| Crystal | Symmetry | Functional | Result |
|---|---|---|---|
| D019 Ti3Sn | P63/mmc | GGA-PBE | atomic volume 18 A^3/atom |
| Ca5Sb3As | P63/mcm | r²SCAN | ΔH$_f$ -1.2 eV/atom |
| orthorhombic CeAcSc$_2$O$_6$ | Pmc2$_1$ | r2SCAN+U | calculated band gap 1.8 eV |
| trigonal CaZn$_2$P$_2$ | P$\bar{3}$m1 | r²SCAN | ΔH$_f$ -0.8 eV/atom |